PBEsol at r²SCAN's lattice run on cubic Y2O3 (Ia-3, #206), Ca_Y–H_i, charge 0, C1 symmetry, local vibrational mode: the 2nd highest of 3, a bend or wag of H across its bond to O finished: harmonic wavenumber = 959 cm-1
DFT-r2SCAN run on cubic NiSi2 (Fm-3m, #225) finished: mean Bader charge of Ni = -0.97 e, mean Bader charge of Si = 0.49 e
r²SCAN+rVV10 run on La-substituted Pbca ZrO2 (antipolar orthorhombic), La/(all cations) = 6.25%, compensating O vacancy site fraction = 1.56%, lattice-matched to the polar phase's (111) plane under -2% biaxial strain, own minimum-energy orientation, cation disorder from a single Zr30La2O63 SQS (remark: not checked against measurements) finished: energy relative to the polar Pca21 film = -4.3 meV per formula unit
PBEsol ΔSCF on r²SCAN+rVV10 geometries run on bare monoclinic HfO2(001), surface O atom (bonded to 2 Hf, and to C of the adsorbate; 0.2 Å above the adsorbate-free surface's top heavy atom) beside intact adsorbed CO, coverage 0.95 per nm² (remark: its lab check passed, but had no case like this; the surface is metastable, as it has a lower form; a bond of the surface opens) finished: core-level O 1s binding energy (from the vacuum level of the adsorbate-free surface, calibrated to one measured line) = 537.98 eV, core-level O 1s binding-energy shift (relative to the substrate's own line) = 1.80 eV
optB86b-vdW run on 1L-PtSe2 on polar 1L-In2Te3 (α-In2Se3 type), 2×2/√3×√3 stacking, 30° rotation, mismatch taken up by the polar layer, its dipole and fourfold-coordinated side facing PtSe2 (remark: not checked against measurements) finished: valence band maximum relative to the vacuum above = -4.855 eV, conduction band minimum relative to the vacuum above = -4.512 eV
r²SCAN with half a core hole run on a-In-Zn-O (cation ratio In:Zn = 2:1), O atom (neighbours Zn at 2.03 Å (which has 4 O), Zn at 2.10 Å (5 O), In at 2.10 Å (5 O), In at 2.10 Å (6 O)), pristine, quenched model 1, 1 eV broadening, energies calibrated against the measured ZnO peak (remark: such values missed their lab check; a learned potential made the glass) finished: onset of the O K-edge absorption (where the cross-section reaches 0.25 Mb) = 531.08 eV, centroid of the O K-edge absorption (over 528 to 548 eV) = 538.86 eV, peak energy of the O K-edge absorption (1st of 3 peaks) = 533.2 eV, peak energy of the O K-edge absorption (2nd of 3 peaks) = 538.4 eV, peak energy of the O K-edge absorption (3rd of 3 peaks) = 541.1 eV
harmonic transition-state theory on RPBE//rev-vdW-DF2 run on conversion of surface-bound N2O to surface-bound NO and one N adatom on Mo(110) with acac preadsorbed at an areal density of 2.3 nm⁻², 1.75 nm² cell, acac: acetylacetonate (remark: the layer rearranges into a higher form than its reference, and a lower one may exist; an adsorbed state may be short-lived; it may split as it lands; the layer has a lower arrangement that the search missed; the barrier may be too high, as the path starts above the reactants' lowest state) finished: log10 of the forward rate constant in s⁻¹ (200 °C) = 6.1, log10 of the forward rate constant in s⁻¹ (300 °C) = 7.3, log10 of the forward rate constant in s⁻¹ (400 °C) = 8.2
r²SCAN ΔSCF on r²SCAN+rVV10 geometries run on clean (100) surface of copper, surface Cu atom (bonded to 8 Cu, and to C and Al of the adsorbate; 0.2 Å above the adsorbate-free surface's top heavy atom) beside the adsorbed product of the step AlMe3 → AlMe2* + Me*, at a coverage of 0.99/nm² (remark: its lab check passed, but had no case like this; the product may have lower forms) finished: core-level Cu 2p3/2 binding energy (from the Fermi level, calibrated to one measured line) = 932.69 eV, core-level Cu 2p3/2 binding-energy shift (relative to the substrate's own line) = -0.12 eV, initial-state part of the Cu 2p3/2 shift (relative to the substrate's own line) = -0.23 eV, final-state (screening) part of the Cu 2p3/2 shift (relative to the substrate's own line) = 0.11 eV